Calculated properties

We ran PBEsol+DMFT on Co4LaB in #191 and found that its largest persistent d-electron local moment in the paramagnet is 1.128 Bohr magnetons and its maximum short-time (τ = 0) d-shell moment is 1.694 Bohr magnetons. When a (111) film of TaRh3 (about 11 Å thick, with Pd for the outermost Rh) is calculated with PBEsol+DMFT, the largest persistent d-electron local moment in the paramagnet is 0.099 Bohr magnetons, the maximum short-time (τ = 0) d-shell moment is 1.256 Bohr magnetons and the quasiparticle mass enhancement factor m*/m_b is 1.111.